- Rb2CdSnS4 in C2/c: HSE06 calculated bandgap energy 2.56 eV